Computed values

crystal, case, method, remark, result
an isolated pair of neutral Si and Kr atoms, "lowest electronic state found, spin-unrestricted", scalar-relativistic CCSD(T), unlike r2SCAN's, net number of unpaired spins (0.6 Å apart) 2; net number of unpaired spins (0.7 Å apart) 2
gaseous ZrClBr3, name: tribromochlorozirconium, binary-encounter-Bethe (BEB) theory on Hartree-Fock orbitals with an ωB97M-V threshold, not checked against measurements; Hartree-Fock's electronic state may differ from DFT's, "electron-impact ionization rate coefficient (Maxwellian electrons, kT = 2 eV) 3.2e-16 m³/s; electron-impact ionization rate coefficient (Maxwellian electrons, kT = 3 eV) 3.3e-15 m³/s; electron-impact ionization rate coefficient (Maxwellian electrons, kT = 5 eV) 2.4e-14 m³/s; electron-impact ionization rate coefficient (Maxwellian electrons, kT = 10 eV) 1.3e-13 m³/s"
gaseous AlO2, name: aluminium dioxide, ωB97X-D3(BJ), -, harmonic wavenumber (mode 1 of 4 in ascending order) 194 cm-1; harmonic wavenumber (mode 2 of 4 in ascending order) 214 cm-1; harmonic wavenumber (mode 3 of 4 in ascending order) 709 cm-1; harmonic wavenumber (mode 4 of 4 in ascending order) 1155 cm-1
peroxo species hosting self-trapped holes (charge state +2) in amorphous In-Ga-Zn-O (cation composition 2:3:1), "on atoms within a few Å of an O site at the top of the valence band, originally bonded to Ga at 1.90 Å, Zn at 1.96 Å, In at 2.09 Å, Fermi level at the conduction band minimum, against the perfect film", r²SCAN, "a learned potential made the glass; not checked against measurements, and a related check on crystals missed; one site in one model", formation energy (charge +2) 3.16 eV